DFT results

Compound; System; Functional; Remark; Result
Σ25 (430)[001] symmetric tilt grain boundary in rock-salt ZrN; -; RPBE; "not checked against measurements; may depend on the cell's size"; separation work 1.98 J/m2
the C40 VSi2(0001) / 7 F atoms per nm² / C40 VSi2(0001) junction; listed from the bottom up, close-packed rows parallel; r²SCAN; "this method missed its lab check; an idealized interface; a lower structure may exist"; smallest work of separation among the possible fracture planes 1.52 J/m2